{"formula": "pristine (010) facet of β-phase Ga2O3", "case": "F atom (in F5W; bonded to W; F-W 1.86 Å) of reacted WF6 (split into F5W (on Ga and O) and F (on Ga)), at a coverage of 0.73/nm²", "xc": "HSE06 ΔSCF on r2SCAN+rVV10 geometries", "remark": "not checked against measurements; the surface is metastable, as it has a lower form; other products may be lower; less sure, as electrons probably drifted into a level that the hole pulls down", "F 1s core-electron binding energy shift (ΔCEBE) relative to F bound to W in an isolated WF6 molecule [eV]": -2.76}
{"formula": "bare low-quartz SiO2(0001) closed by Si-O-Si bridges", "case": "band of the antisymmetric C-H stretch of CH3 bonded to N (the higher in wavenumber of 2 such; one mode per cell) at the reacting site after the step SiMe3(NMe2) → SiMe3* + NMe2*, 1.4 nm² supercell", "xc": "rev-vdW-DF2", "remark": "not checked against measurements; the product may have lower forms", "infrared intensity per cell for polarization perpendicular to the surface [km/mol]": 0.7}
{"formula": "isolated Co adatom on Ir(111) under 1.5% biaxial tensile strain", "xc": "RPBE", "remark": "not checked against measurements", "hopping diffusion barrier E_hop along the lowest-barrier direction [eV]": 0.257}
{"formula": "amorphous In-Ga-Zn oxide (In:Ga:Zn = 2:1:2)", "case": "Zn atom (bonded to 4 O; 3.78 Å from the defect) at an O vacancy (charge +2; the missing O was bonded to 2 In and 1 Zn; nearest metals In at 2.3 Å, Zn at 2.6 Å, Zn at 2.8 Å, In at 2.9 Å and Zn at 3.2 Å)", "xc": "HSE06 on r2SCAN geometries", "remark": "such values missed their lab check; a learned potential made the glass", "⁶⁷Zn NQCC (C_Q) [MHz]": 30.8}